DFT results

Calculations on an O atom (bonded to 1 Ga and 2 Zn; 3.22 Å from the defect) at an O vacancy (charge +2; the missing O was bonded to 1 In and 2 Ga; nearest metals Ga at 2.2 Å, In at 2.5 Å, Ga at 2.7 Å, Ga at 3.2 Å and In at 3.7 Å) in amorphous InGaZnO4 (cooled at 3 K/ps) with HSE06 on r2SCAN geometries (remark: such values missed their lab check; a learned potential made the glass; includes a lasting rearrangement of the glass) yield an oxygen-17 quadrupolar coupling C_Q of 3.53 MHz.